First-principles data

Task: estimate the RPBE ΔSCF on r2SCAN+rVV10 geometries result for a surface Cu atom (bonded to 9 Cu, and to Si of the adsorbate; level with the adsorbate-free surface's top heavy atom; Cu-Cu 2.48 to 2.61 Å, Cu-adsorbate Si 2.27 Å; one of 2 alike) beside intact adsorbed SiCl2 on bare Cu(111) surface (surface coverage 1.14 nm⁻²) (remark: its lab check passed, but had no case like this; at best metastable, as a reacted form is lower).
Answer: Cu 2p3/2 core-level binding energy (CLBE, Fermi-level reference, aligned to one measured peak) 933.13 eV and binding energy offset of the copper 2p3/2 photoemission peak from the substrate's own peak 0.32 eV